First-principles data

DFT-PBEsol run on ordered PbS0.5Se0.5 [Imma, no. 74] finished: volume = 27.0 Å³ per atom
DFT-r2SCAN run on VFe [Pm-3m, no. 221] (remark: doubtful) finished: elastic constant C12 = 56.67 GPa, elastic constant C44 = 96.17 GPa, largest spin moment on one atom = 2.575 μB, Poisson's ratio (Hill average) = 0.184, longitudinal speed of sound in a polycrystal = 5.961 km/s, transverse speed of sound in a polycrystal = 3.710 km/s; vs measured: ordered moment 0.91 μB (for Fe, ordered alloy, average Fe moment)